bare α-Al2O3(0001), recoil ejection of O from the surface, individual trajectory of oxygen recoiling perpendicularly outward from 0.14 Å below the slab's highest atom, initial kinetic energy 14.14 eV, 3 O–Al bonds to the surface, 0 K, 1.37 nm² cell by r2SCAN molecular dynamics → magnetic moment within the O's atomic spheres (at 4.19 fs) 0.00 μB, magnetic moment within the O's atomic spheres (at 8.7 fs) 0.00 μB, magnetic moment within the O's atomic spheres (at 12.9 fs) 0.00 μB, magnetic moment within the O's atomic spheres (at 18.65 fs) 0.60 μB, magnetic moment within the O's atomic spheres (at 25.05 fs) 1.01 μB, magnetic moment within the O's atomic spheres (at 32 fs) 1.07 μB
α-quartz SiO2(0001) with 9.7 geminal silanols per nm², recoil ejection of O from the surface, kick along the outward normal to the O atom, which has 2 O-Si bonds to the surface and lies 1.51 Å below the highest atom, 1.44 nm² cell at 0 K, one trajectory after a recoil of 12.93 eV by r2SCAN molecular dynamics → magnetic moment within the O's atomic spheres (at 4.45 fs) 0.00 μB, magnetic moment within the O's atomic spheres (at 9.51 fs) 0.00 μB, magnetic moment within the O's atomic spheres (at 15.72 fs) 0.50 μB, magnetic moment within the O's atomic spheres (at 22.21 fs) 1.04 μB, magnetic moment within the O's atomic spheres (at 31.15 fs) 1.15 μB, magnetic moment within the O's atomic spheres (at 43.15 fs) 1.27 μB
initially bare TiN(100), then modified (N replaced by 2 O: 1.4 per nm²), recoil ejection of O from the surface, outermost O coordinated to 1 Ti of the surface, one run after a 8.362 eV kick straight out along the normal, lateral cell area 0.71 nm², 0 K by r2SCAN molecular dynamics → magnetic moment within the O's atomic spheres (at 5.7 fs) 0.00 μB, magnetic moment within the O's atomic spheres (at 13.02 fs) 0.88 μB, magnetic moment within the O's atomic spheres (at 20.68 fs) 1.00 μB, magnetic moment within the O's atomic spheres (at 32.07 fs) 1.13 μB, magnetic moment within the O's atomic spheres (at 46.01 fs) 1.21 μB, magnetic moment within the O's atomic spheres (at 59.14 fs) 1.24 μB